Compound & Case & Theory & Remark & Switching barrier [meV per formula unit] \\
\hline
Pca2₁ ZrO2 with 6.25% Sc on cation sites, compensated by vacancies on 1.56% of O sites & (001) film at -2% biaxial strain, one quasi-random Zr30Sc2O63 cell, lowest unconstrained path found for polarization reversal in 32 formula units & DFT (PBEsol) & not checked against measurements; the path passes a structure below both polar states & 24.5 \\
polar orthorhombic (Pca21) ZrO2 with Sn on 18.8% of the cation sites & stress-free, one quasi-random Zr26Sn6O64 cell, lowest unconstrained path found for polarization reversal in 32 formula units & DFT (LDA) & not checked against measurements & 26.1 \\